At the r2SCAN+rVV10 level, the etch step Cl2(g) → Cl (on the site's neighbour Si) + Cl (on the site's own Si), with the surface's Si-Si parted (the first reaction of Cl2 near the Si-Si back bond of (*Si)(*SiH)2SiH) on slab of Si(110) whose top-layer atoms are each capped with one H (1.25 nm² surface cell) shows a change in the cell's outward dipole (at the transition state, from the surface before the step) of -0.73 e Å, a Hirshfeld charge of the reacting Si atom (at the transition state) of 0.09 e and a change in the cell's outward dipole (with the products adsorbed, from the surface before the step) of -0.21 e Å.
At the r2SCAN+rVV10 level, the etch step (*Ge)2GeF2 + HF(g) + HF(g) → (*Ge)GeF3 + *GeH + HF(g) (HF breaking the Ge-Ge back bond, with a second HF as the proton's relay; once the site has reacted with 1 HF) on H-terminated Ge(100)-(2×1) (one H per dimer atom) (1.28 nm² surface cell) shows a change in the cell's outward dipole (at the transition state, from the surface before the step) of -0.41 e Å and a change in the cell's outward dipole (after the step, with any gaseous product gone, from the surface before the step) of -0.13 e Å.